crystal & symmetry & case & method & remark & result \\
\hline
Sc$_{2}$CoSi$_{2}$ & C2/m & - & r²SCAN+rVV10 & - & density of electronic states g(E) within roughly 0.4 eV on either side of the Fermi level 0.640 states/eV per atom \\
Mg$_{9}$Si$_{5}$ & P6$_{3}$/m & point defect Ge$_\text{Si}$ (site 2 of 3), 1 of 10 replaced & optPBE-vdW & - & density of electronic states g(E) within roughly 0.4 eV on either side of the Fermi level 0.108 states/eV per atom \\
Sc$_{8}$C$_{3}$Se$_{3}$O & R$\bar{3}$m & - & HISS & - & density of electronic states g(E) within roughly 0.4 eV on either side of the Fermi level 0.281 states/eV per atom \\
Sc$_{6}$Ru$_{5}$Fe & Immm & - & DFT (PBEsol) & - & density of electronic states g(E) within roughly 0.4 eV on either side of the Fermi level 0.944 states/eV per atom; spin polarization P close to the Fermi level -31.02 %; largest local magnetic moment (spin contribution) 1.911 Bohr magnetons \\
Fe3Pb2Ge & P-6m2 & - & r2SCAN meta-GGA & - & density of electronic states g(E) within roughly 0.4 eV on either side of the Fermi level 0.505 states/eV per atom; spin polarization P close to the Fermi level -9.71 %; largest local magnetic moment (spin contribution) 2.496 Bohr magnetons \\
HfNbNiGe$_{2}$ & C2/m & point defect W$_\text{Hf}$, 1 of 6 replaced & SOGGA & doubtful: the average over energy may be far from the value at the Fermi level itself, and can even change the other way & density of electronic states g(E) within roughly 0.4 eV on either side of the Fermi level 0.493 states/eV per atom \\
TiV$_{5}$W$_{6}$ & Immm & - & r2SCAN meta-GGA & - & density of electronic states g(E) within roughly 0.4 eV on either side of the Fermi level 0.958 states/eV per atom \\
Cu$_{3}$Al & C2/m & - & vdW-DF3-opt1 & doubtful: the k-mesh, or the interpolation on it, may be too coarse & density of electronic states g(E) within roughly 0.4 eV on either side of the Fermi level 0.273 states/eV per atom \\
La2Ir4AlSn3 & P-4m2 & neutral Al-on-Ir antisite (site 3 of 3), 30-atom cell & DFT (PBEsol) & - & density of electronic states g(E) within roughly 0.4 eV on either side of the Fermi level 0.539 states/eV per atom \\
MgZr$_{2}$Al & P4/mmm & - & DFT-LDA & - & density of electronic states g(E) within roughly 0.4 eV on either side of the Fermi level 0.737 states/eV per atom \\
Sr$_{4}$Mg$_{3}$ & Cmmm & point defect Li$_\text{Mg}$, 1 of 12 replaced & DFT (PBEsol) & - & density of electronic states g(E) within roughly 0.4 eV on either side of the Fermi level 1.076 states/eV per atom \\
Cu$_{2}$HgSnSe$_{2}$Te$_{2}$ & C2 & - & DFT (PBEsol) & - & density of electronic states g(E) within roughly 0.4 eV on either side of the Fermi level 0.158 states/eV per atom \\
VPd$_{6}$Sb & P4/mmm & - & HSEsol & - & density of electronic states g(E) within roughly 0.4 eV on either side of the Fermi level 0.346 states/eV per atom; spin polarization P close to the Fermi level 27.03 %; largest local magnetic moment (spin contribution) 1.963 Bohr magnetons \\
CaAu$_{2}$ & Imma & neutral point defect v$_\text{Ca}$, supercell of 24 atoms & HSE06 hybrid DFT & - & density of electronic states g(E) within roughly 0.4 eV on either side of the Fermi level 0.262 states/eV per atom \\
MgHfPd$_{2}$ & Fm$\bar{3}$m & - & DFT (PBEsol) & - & density of electronic states g(E) within roughly 0.4 eV on either side of the Fermi level 0.595 states/eV per atom \\
ordered Zr$_{0.25}$Ti$_{0.75}$Te$_{2}$ & R$\bar{3}$m & - & DFT-LDA & - & density of electronic states g(E) within roughly 0.4 eV on either side of the Fermi level 0.542 states/eV per atom \\
CsCl-type iron monoaluminide & - & point defect Ga$_\text{Al}$, 1 of 16 replaced & optB86b-vdW & - & density of electronic states g(E) within roughly 0.4 eV on either side of the Fermi level 1.133 states/eV per atom; spin polarization P close to the Fermi level -45.04 %; total spin moment m$_{s}$ of the cell 10.05 Bohr magnetons; largest local magnetic moment (spin contribution) 1.248 Bohr magnetons \\
La$_{4}$PtSeS$_{2}$ & Imma & - & AM05 & - & density of electronic states g(E) within roughly 0.4 eV on either side of the Fermi level 0.665 states/eV per atom \\
RuNiGe4 & I4/mcm & Ga substituting for Ge, 3.12% Ga & DFT (PBEsol) & - & density of electronic states g(E) within roughly 0.4 eV on either side of the Fermi level 0.408 states/eV per atom \\
PtPdSn$_{4}$ & P4/mmm & neutral point defect Sn$_\text{Pt}$, supercell of 24 atoms & HISS & - & density of electronic states g(E) within roughly 0.4 eV on either side of the Fermi level 0.329 states/eV per atom \\
SrPd$_{3}$P & C2/m & - & DFT (PBEsol) & - & density of electronic states g(E) within roughly 0.4 eV on either side of the Fermi level 0.409 states/eV per atom \\
CaRh$_{3}$O$_{4}$ & Pm$\bar{3}$n & neutral point defect v$_\text{Rh}$, supercell of 32 atoms & revTPSS & doubtful: the average over energy may be far from the value at the Fermi level itself, and can even change the other way & density of electronic states g(E) within roughly 0.4 eV on either side of the Fermi level 0.783 states/eV per atom \\
Hf$_{2}$FeSi$_{2}$ & C2/m & point defect As$_\text{Si}$ (next to 1 Fe, 7 Hf and 1 Si), 1 of 12 replaced & r²SCAN+SOC & - & density of electronic states g(E) within roughly 0.4 eV on either side of the Fermi level 0.504 states/eV per atom \\
ordered ZrW$_{0.5}$Mo$_{0.5}$S$_{4}$ & Pmm2 & neutral point defect v$_\text{S}$ (next to 1 W and 2 Zr), supercell of 24 atoms & rVV10 & - & density of electronic states g(E) within roughly 0.4 eV on either side of the Fermi level 0.512 states/eV per atom \\
PtPd$_{2}$Te$_{6}$ & P$\bar{3}$m1 & neutral point defect v$_\text{Pt}$, supercell of 36 atoms & DFT (PBEsol) & - & density of electronic states g(E) within roughly 0.4 eV on either side of the Fermi level 0.453 states/eV per atom \\
Zr$_{5}$Pb$_{3}$P & P6$_{3}$/mcm & - & DFT (PBEsol) & - & density of electronic states g(E) within roughly 0.4 eV on either side of the Fermi level 0.537 states/eV per atom \\
C15 LuRh$_{2}$ & Fd$\bar{3}$m & point defect Ru$_\text{Rh}$, 1 of 16 replaced & DFT (PBEsol) & - & density of electronic states g(E) within roughly 0.4 eV on either side of the Fermi level 0.750 states/eV per atom \\
tetracobalt nitride & Pm$\bar{3}$m & point defect Mg$_\text{Co}$ (12-fold site), 6.25% Mg substitution & r2SCAN meta-GGA & - & density of electronic states g(E) within roughly 0.4 eV on either side of the Fermi level 0.763 states/eV per atom; spin polarization P close to the Fermi level -73.04 %; total spin moment m$_{s}$ of the cell 24.27 Bohr magnetons; largest local magnetic moment (spin contribution) 2.094 Bohr magnetons \\
Mg3Y3AuAgCu & P3 & neutral B interstitial, 27-atom cell & r²SCAN+D3(BJ) & - & density of electronic states g(E) within roughly 0.4 eV on either side of the Fermi level 0.686 states/eV per atom \\
La$_{8}$As$_{3}$P$_{3}$N & R$\bar{3}$m & - & r2SCAN meta-GGA & - & density of electronic states g(E) within roughly 0.4 eV on either side of the Fermi level 0.546 states/eV per atom \\
ordered CaRh$_{2}$In$_{0.5}$Ga$_{1.5}$ & C222 & point defect Ba$_\text{Ca}$, 1 of 6 replaced & r²SCAN+SOC & - & density of electronic states g(E) within roughly 0.4 eV on either side of the Fermi level 0.401 states/eV per atom \\
Ti$_{2}$NbTe$_{6}$ & C2/m & - & DFT-LDA & - & density of electronic states g(E) within roughly 0.4 eV on either side of the Fermi level 0.620 states/eV per atom \\